1. B substituting for Ru in amorphous Ru50Ta50, averaged over sites: r²SCAN (remark: not checked against measurements; a learned potential made the glass; only 2 sites gave a value) formation energy of the substitutional atom, bulk B and Ru references 0.28 eV
2. Si nitride Si-N scission by HF (Si(NH2)2F-NHSiH3 cluster, aqueous phase), 2 additional explicit water molecules, 1 M etchant, associative mechanism: LC-ωPBE-D3(BJ)/SMD//B3LYP-D4 (remark: this method missed its lab check; the vibrations don't confirm a saddle) ΔG of TS5 (Si–N cleavage) vs. separated reactants at 25 °C -29.5 kJ/mol
3. hydrogen-covered Si(001)-(2×1) surface, apart from the reaction site, with one tin atom directly underneath that site, reaction SiHCl3(g) → SiHCl2* + Cl* (dissociative adsorption) at the two atoms of one dimer (bare Si and bare Si), 2.36 nm² supercell: RPBE//r2SCAN+rVV10 (remark: not checked against measurements) pre-reaction adsorption energy, negative when bound 0.16 eV, product energy referenced to the separated reactants -1.57 eV
4. the gas-phase dissociative electron attachment e⁻ + SeO2Br2 → SeOBr2 + O⁻: PBE0-D3(BJ)//ωB97X-D3(BJ) (remark: not checked against measurements) thermochemical threshold E_th(0 K) 0.84 eV
5. Hf2Si [I4/mcm], random distribution of silicon vacancies, 6.2 defects per 100 lattice sites, i.e. 19% of the Si sublattice, static lattice, directionally averaged: r2SCAN + Kubo-Greenwood on PBEsol geometries (remark: not checked against measurements) electrical resistivity in the T → 0 limit 114 μΩ·cm, residual resistivity per unit defect concentration 18 μΩ cm per % of sites
6. gaseous MoCl(PMe3)⁻, quintet, anion of: chloro(trimethylphosphine)molybdenum: ωB97X-D3(BJ) E_ZPE 3.140 eV
7. R3m phase of InGaZnO4 with hafnium impurities occupying 6.25% of the indium lattice sites (7.7×10²⁰ per cm³), crystal with Ga and Zn in separate layers, periodic array of neutral dopants, at the undoped r2SCAN lattice, site symmetry 3m, no spin-orbit coupling: LAK on r2SCAN geometries (remark: not checked against measurements; another form is close in energy, and other methods may prefer it) relative band velocity at E_F (doped/undoped, with the dopant-array band-folding correction) 0.98, Fermi-surface spectral weight of the unfolded band 99 %, hafnium admixture in the band at the Fermi energy 0.7 %, projected weight of the undoped band on the atom to be replaced, at the Fermi surface 1.8 %
8. Ni(acac) adsorbed on Si-terminated NiSi2(111), acac: acetylacetonate: rev-vdW-DF2 (remark: this method missed its lab check) E_form using solid Ni and CH4, H2O and H2 gases as references 3.59 eV
9. the gas-phase ion-pair formation e⁻ + PFCl2 → PFCl⁺ + Cl⁻ + e⁻: ωB97M-V//ωB97X-D3(BJ) (remark: not checked against measurements) thermochemical threshold E_th(0 K) 8.53 eV
10. zinc blende CdS, Sb at the Cd position (Sb_Cd): r2SCAN with HSE06 band edges + a hydrogenic model with r2SCAN's band mass (+/0) defect level above the top of the valence band 2.08 eV, (+/0) defect level below the bottom of the conduction band 0.03 eV
11. MoCl5 adsorbed on α-quartz SiO2(0001) with 9.7 geminal silanols per nm², coverage 0.70 per nm², intact: r2SCAN+rVV10 (remark: this method missed its lab check) electronic adsorption energy ΔE_ads, exothermic negative -0.88 eV
12. N2 adsorbed on the Al/Sc-terminated Al3Sc(111) surface: rev-vdW-DF2 (remark: this method missed its lab check on binding energies) ΔG of adsorption at 200 °C and a pressure of 10 Pa, harmonic adsorbate model 0.33 eV, ΔG of adsorption at 300 °C and a pressure of 10 Pa, harmonic adsorbate model 0.59 eV, ΔG of adsorption at 400 °C and a pressure of 10 Pa, harmonic adsorbate model 0.84 eV